## chalcopyrite ZnSnP2 [I-42d], (110) surface, 4.0 Å film
DFT (PBEsol) results
electron affinity (EA): 4.29 eV
experiment: ZnSnP2 (chalcopyrite, I-42d): electron affinity = 4.25 eV

## ordered Mg0.75Zn0.25S [P4/mmm], (1 1 0) face, thickness t = 12.7 Å
HSE06@PBE results
electron affinity (EA): 3.51 eV

## CdZnO2 [P3m1], (11-20) surface, 5.1 Å film
DFT (LDA) results
electron affinity (EA): 4.73 eV

## InGaZnO4 (IGZO) [R3m], (11-20) face, thickness t = 8.2 Å
DFT (LDA) results
electron affinity (EA): 4.91 eV

## CuPt-ordered GaP0.5As0.5 [R3m], (11-20) face, thickness t = 5.9 Å
SCAN results
electron affinity (EA): 4.94 eV

## Cd2HgSeTe2 [Imm2], (010) surface, 4.6 Å film
DFT (PBE) results
electron affinity (EA): 3.82 eV

## TiZrSnS6, sheet
WC results
electron affinity (EA): 5.60 eV

## Li3PSe4 (lithium tetraselenophosphate) [I-42m], (1 0 0) face, thickness t = 14.9 Å
RPBE+D3 results
electron affinity (EA): 3.89 eV

## GaAlPAs [P3m1], (11-20) face, thickness t = 7.9 Å
DFT (LDA) results
electron affinity (EA): 3.90 eV

## Sb2Te3 (antimony telluride) [R-3m], sheet, 1L
PW91 results
electron affinity (EA): 3.34 eV

## scheelite-type calcium molybdate, (0 0 1) face, thickness t = 5.8 Å
MS2 results
electron affinity (EA): 3.81 eV

## Ga3AsP2 [Cmc21], (1 0 0) face, thickness t = 5.8 Å
vdW-DF-cx results
electron affinity (EA): 4.42 eV